DFT results

- orthorhombic In₄BSb₅ (space group Imm2): PET-OMAD-S (machine-learned potential) ΘD (elastic) 203.3 K
- Fr2CaH4 (space group I4/mmm): SOGGA ΘD (elastic) 172.0 K
- orthorhombic AgAl (space group Pmma): PBEsol ΘD (elastic) 312.4 K
- trigonal Pb₃Hf₂SnO₉ (space group P3m1): PBEsol ΘD (elastic) 347.0 K
- tetragonal MgIrCu₂ (space group P4/mmm): PBEsol ΘD (elastic) 346.6 K
- monoclinic Ba₂ScTaO₆ (space group C2/m): PBEsol ΘD (elastic) 514.2 K
- orthorhombic In₂GaPAs₂ (space group Imm2): PBEsol ΘD (elastic) 281.9 K
- Ag2CdGeSe2S2 (space group P1): PBEsol ΘD (elastic) 197.9 K
- monoclinic Na₂ScBiS₄ (space group P2/m): PBEsol ΘD (elastic) 323.0 K
- orthorhombic Cs₂PtF₂Br₂ (space group Pmm2): PBEsol ΘD (elastic) 122.6 K
- tetragonal MgGa₂SnN₄ (space group I4̄2m): HSE06 ΘD (elastic) 559.6 K
- trigonal NaLiV₂S₄ (space group P3̄m1): PBEsol ΘD (elastic) 538.9 K
- tetragonal Sr₂CaSbBr₂Cl (space group P4/mmm): PBEsol+D3 ΘD (elastic) 232.2 K
- orthorhombic Hf₂Ti₂CN₃ (space group Pmm2): PBEsol ΘD (elastic) 647.0 K
- tetragonal Mg₂BeZnSe₄ (space group I4̄2m): PBEsol ΘD (elastic) 281.2 K
- monoclinic Sn₂Ge₇Si (space group Cm): MACE-MPA-0 (machine-learned potential) ΘD (elastic) 274.5 K
- orthorhombic In₃NP₂ (space group Imm2): PBEsol ΘD (elastic) 306.6 K
- tetragonal Li₂HgGeTe₄ (space group I4̄2m): PBEsol ΘD (elastic) 138.1 K
- rhombohedral ScInS₂ (space group R3̄m): optB88-vdW ΘD (elastic) 314.2 K
- tetragonal CaCu₂SiO₄ (space group I4̄2m): PBEsol+U+D4 (remark: doubtful: it relaxed to a cell whose proportions differ from the given one's by over 8%) ΘD (elastic) 376.4 K
- rhombohedral Na₂TaBiO₆ (space group R3): PBEsol ΘD (elastic) 440.6 K
- tetragonal BeHgGe₂P₄ (space group I4̄): HSE06 ΘD (elastic) 402.7 K
- orthorhombic Ti₃Ru₄Cu (space group Pmmm): PBEsol ΘD (elastic) 444.1 K
- rhombohedral NaRhS₂ (space group R3̄m): PBEsol ΘD (elastic) 361.8 K
- trigonal HgMg₃Se₃Te (space group P3m1): PBEsol ΘD (elastic) 185.5 K
- orthorhombic Y₂Rh₂In (space group Immm): PBEsol ΘD (elastic) 256.3 K
- orthorhombic Ti₂NbN₃ (space group Immm): HSE06 ΘD (elastic) 844.9 K
- BaGaAlSe4 (space group P4/nbm): PBEsol ΘD (elastic) 206.2 K
- orthorhombic Hf₂VSi₂Ge (space group Cmmm): PBEsol ΘD (elastic) 278.3 K
- orthorhombic WPt (space group Pmma): LDA ΘD (elastic) 381.1 K
- tetragonal HfIn₂ (space group P4/mmm): HSE06 ΘD (elastic) 193.3 K
- monoclinic MgSn₂HgTe₄ (space group P2/m): r2SCAN ΘD (elastic) 169.6 K